Calculated properties

At the HSE06 level, a sheet of ThTe2I2 (C2/m) (2 layers) shows an electron affinity of 4.07 eV.
According to PBEsol, a (001)-oriented cubic zirconium oxysulfide surface (d_slab = 11.4 Å) has a surface energy of 1.54 J/m^2.
At the PET-OMAD-S (machine-learned potential) level, monoclinic Pd2AuAgCu2Sn2 (Pm) shows an incompressibility of 116 GPa.
At the r2SCAN level, the (0001) surface of MoRu3 (P63/mmc) (4.3 Å film) shows an electron work function of 4.86 eV.